Computed values

compound; space group; case; method; workfunction [eV]
Hf3TaC4; No. 166; (0001) surface, top layer a half-occupied layer of Hf, then C, Hf, C and Hf; r2SCAN; 3.0
YPdPtSi2; No. 129; (0 0 1) surface, top layer Pt, then 2 Si; r2SCAN; 4.9
Ba3Au2; R-3; (0001) surface, ending in 3 Ba over 3 Au; r2SCAN; 2.4
Fe3Co; No. 123; (1 1 0) surface, top layer a half-occupied layer of FeCo, then 2 Fe; r2SCAN; 3.9
YPdGa; Pnma; (100) surface, ending in Y over Ga; r2SCAN; 2.8
SmCoGa5; No. 123; (1 0 1) surface, top layer Ga, then Ga and CoGa; r2SCAN; 4.5
orthorhombic LaTiO3; No. 62; (1 0 0) surface, top layer 2 O, then La; r2SCAN; 2.7
Li7Sn2; No. 65; (1 0 0) surface, top layer 2 Li, then Li3Sn; r2SCAN; 2.6
Ni3(O2)4; R-3; (11-20) surface, ending in NiO2 (out of Ni2O2) over O; r2SCAN; 5.3
ScTiCu4In2; No. 123; (0 0 1) surface, top layer ScIn, then 2 Cu; r2SCAN; 3.9
BaP10; No. 36; (0 1 1) surface, top layer 2 P, then 2 P and Ba; r2SCAN; 4.5
Y3Zn4Ga4; Immm; (121) surface, ending in Zn over Ga; r2SCAN; 4.0
TmPdGa2; No. 63; (0 1 0) surface, top layer Tm, then 2 Ga; r2SCAN; 3.5
CaCu4Al8; No. 139; (1 0 0) surface, top layer CaAl4, then Al; r2SCAN; 4.0
NdMgSn; No. 139; (1 0 1) surface, top layer a half-occupied layer of Mg, then Nd; r2SCAN; 3.0
SrCoGa4; No. 51; (0 0 1) surface, top layer Sr, then 2 Ga; r2SCAN; 2.7
Hf2Pd2InSb; No. 122; (0 0 1) surface, top layer Hf2InSb, then 2 Pd; r2SCAN; 3.9
Ni3Pt4Sn; No. 139; (1 0 1) surface, top layer a half-occupied layer of Sn, then Pt; r2SCAN; 4.8
Ca3Cu4Si4; Immm; (010) surface, ending in Ca3Cu4Si4 over Ca3Cu4Si4; r2SCAN; 3.9
Heusler Ni2ZrIn; No. 225; (1 0 0) surface, top layer a half-occupied layer of Ni, then ZrIn; r2SCAN; 4.3
SmAg2Si2; No. 139; (1 1 2) surface, top layer Si, then SmAg2; r2SCAN; 4.3
Ba2Pd3AuSb4; No. 115; (0 0 1) surface, top layer Pd, then 2 Sb; r²SCAN+rVV10; 4.6
Mg6Si2N; No. 225; (1 0 0) surface, top layer Mg4N, then Mg2Si2; r2SCAN; 3.4
Sr3OsO6; No. 2; (1 0 0) surface, top layer O, then 2 Sr; r2SCAN; 3.2
CoPd2Te2; No. 72; (0 1 0) surface, top layer Te, then Pd; r2SCAN; 4.6
tetragonal GeP; -; (1 0 1) surface, top layer Ge, then P; r2SCAN; 4.8
HfZr2FeCu2Al3; Amm2; (011) surface, ending in Hf over Cu; r2SCAN; 3.6
Co3Ga4; R-3m; (01-12) surface, ending in Co over 2 Ga; r2SCAN; 4.5
GdAu2Si2; I4/mmm; (101) surface, ending in Gd over Au; r2SCAN; 2.7
VCr2AlB4; Pmmm; (001) surface, ending in Al over Cr; r2SCAN; 3.6
Sc5SiSe5; C2/m; (20-1) surface, ending in Sc2Se3 over Sc3SiSe2; r2SCAN; 3.9
Sr3Ta4O12; No. 204; (3 1 0) surface, top layer a half-occupied layer of O, then SrTa2O2; r2SCAN; 2.9